Simulation summary

Within PET-OMat-S (machine-learned potential), AsS (space group Fm-3m) (at 4.5 GPa) (remark: doubtful: it includes the strain energy of another functional's geometry) is found to have an enthalpy relative to the C2/c structure of 202.9 meV/atom.